Computed values

rMS-RPBEl run on tetragonal CaYSe2 in #123, S-for-Se substitution (S_{Se}) (next to 4 Ca and 2 Y), 12.5% S finished: DOS near E_F (about ±0.4 eV) = 0.312 states/eV per atom
PBEsol run on orthorhombic MnCu5Ge2 in #38 (remark: not the ground state) finished: DOS near E_F (about ±0.4 eV) = 0.442 states/eV per atom, spin polarization P close to the Fermi level = -16.70 %, highest spin moment of any atom = 3.029 Bohr magnetons, Mn3Ge–Cu3Ge mixing energy (P63/mmc endmembers as reference) = 49.85 meV atom⁻¹
r2SCAN run on tetragonal SrCrNiP2 in #119, neutral interstitial C (C_{i}), 25-atom cell finished: DOS near E_F (about ±0.4 eV) = 0.571 states/eV per atom
LDA run on HfGa2-type TiAl2 finished: DOS near E_F (about ±0.4 eV) = 0.465 states/eV per atom
HSE06 run on tetragonal AuCu4Zn4 in #139 finished: DOS near E_F (about ±0.4 eV) = 0.222 states/eV per atom
HSE06 run on monoclinic Y4SiSeS2 in #10 finished: DOS near E_F (about ±0.4 eV) = 0.276 states/eV per atom
r2SCAN+rVV10 run on full-Heusler Co2FeAl, Ga-for-Al substitution (Ga_{Al}), 1 in 8 finished: DOS near E_F (about ±0.4 eV) = 0.380 states/eV per atom, spin polarization P close to the Fermi level = -3.47 %, M_tot per cell = 40.36 Bohr magnetons, highest spin moment of any atom = 2.946 Bohr magnetons
PBEsol run on orthorhombic Hf3P in #63, neutral vacant Hf site (Va_{Hf}) (10-fold site), 24-atom cell finished: DOS near E_F (about ±0.4 eV) = 0.778 states/eV per atom
r2SCAN run on tetragonal La2AuGa7 in #115, Ag-for-Au substitution (Ag_{Au}), 1 in 4 finished: DOS near E_F (about ±0.4 eV) = 0.275 states/eV per atom
r2SCAN run on cubic TaRu2 in #227 finished: DOS near E_F (about ±0.4 eV) = 1.107 states/eV per atom
r2SCAN run on L12 TiRh3, Mo-for-Ti substitution (Mo_{Ti}), 1 in 8 finished: DOS near E_F (about ±0.4 eV) = 0.758 states/eV per atom
PBEsol run on tetragonal Ca2Pt3NiSi4 in #115, neutral interstitial Si (Si_{i}), 30-atom cell finished: DOS near E_F (about ±0.4 eV) = 0.404 states/eV per atom
HSE12 run on orthorhombic Sc3Te4 in #55, I-for-Te substitution (I_{Te}) (4-fold site), 1 in 16 finished: DOS near E_F (about ±0.4 eV) = 0.254 states/eV per atom
HSE12s run on monoclinic VMoSb4 in #8, Nb-for-Mo substitution (Nb_{Mo}), 1 in 6 finished: DOS near E_F (about ±0.4 eV) = 0.298 states/eV per atom
PBEsol run on C54 TiSi2 in Fddd, Pd substituting for Si, 1 in 24 finished: DOS near E_F (about ±0.4 eV) = 0.455 states/eV per atom
r2SCAN+rVV10 run on NbMo3 in Fm-3m, Mn substituting for Mo (next to 8 Mo), 16.7% Mn (remark: doubtful: the average over energy may be far from the value at the Fermi level itself, and can even change the other way) finished: DOS near E_F (about ±0.4 eV) = 0.602 states/eV per atom
r2SCAN run on Fe6Pt3PdNi2 in P4/mmm finished: DOS near E_F (about ±0.4 eV) = 0.669 states/eV per atom, spin polarization P close to the Fermi level = -58.55 %, G_VRH = 79.85 GPa, modulus of elasticity (Hill average) = 211.2 GPa, stiffness matrix element C11 = 343.2 GPa, stiffness matrix element C12 = 84.43 GPa
HSE12s run on cubic Sc3TlB in #221, neutral vacant Sc site (Va_{Sc}), 35-atom cell finished: DOS near E_F (about ±0.4 eV) = 0.648 states/eV per atom
PBEsol run on Sn4GeSi9 in Cm finished: DOS near E_F (about ±0.4 eV) = 0.182 states/eV per atom
r2SCAN run on triclinic La8Ru3Pt2 in #2, neutral vacant Ru site (Va_{Ru}) (7-fold site), 26-atom cell finished: DOS near E_F (about ±0.4 eV) = 0.770 states/eV per atom
r2SCAN run on cubic Cs2TaI6 in #225, Te-for-I substitution (Te_{I}), 1 in 24 finished: DOS near E_F (about ±0.4 eV) = 0.675 states/eV per atom
r2SCAN run on cubic Nb4V3MoCr16 in #215 finished: DOS near E_F (about ±0.4 eV) = 1.133 states/eV per atom, NbVCr4–NbMoCr4 mixing energy (F-43m endmembers as reference) = -0.145 meV atom⁻¹
HSE06 run on TiNi2Al in P63/mmc, neutral Ti-on-Ni antisite, 32-atom cell finished: DOS near E_F (about ±0.4 eV) = 0.431 states/eV per atom
LDA run on Ca3ZnN in Pm-3m finished: DOS near E_F (about ±0.4 eV) = 0.651 states/eV per atom
N12 run on orthorhombic ZrTi7N8 in #65 finished: DOS near E_F (about ±0.4 eV) = 0.443 states/eV per atom
SOGGA run on orthorhombic Sc3SiS2 in #71, neutral interstitial S (S_{i}), 30-atom cell finished: DOS near E_F (about ±0.4 eV) = 0.358 states/eV per atom
AM05 run on cubic Mo6PtGa in #200, neutral vacant Mo site (Va_{Mo}), 32-atom cell finished: DOS near E_F (about ±0.4 eV) = 0.779 states/eV per atom
PBEsol run on BaAuIn2Si in Fmm2 finished: DOS near E_F (about ±0.4 eV) = 0.365 states/eV per atom
HSE06 run on cubic Sc2AgGa in #225, neutral vacant Sc site (Va_{Sc}), 32-atom cell finished: DOS near E_F (about ±0.4 eV) = 0.452 states/eV per atom
MS-PBEl run on BaRuIn3 in Pm-3m finished: DOS near E_F (about ±0.4 eV) = 0.518 states/eV per atom
PBEsol run on CoPd3Ni3 in Imm2 finished: DOS near E_F (about ±0.4 eV) = 1.324 states/eV per atom, spin polarization P close to the Fermi level = -62.14 %, highest spin moment of any atom = 1.960 Bohr magnetons
HSE06 run on hexagonal Zr5GaSn3 in #193, Ti-for-Zr substitution (Ti_{Zr}) (8-fold site), 1 in 20 finished: DOS near E_F (about ±0.4 eV) = 0.505 states/eV per atom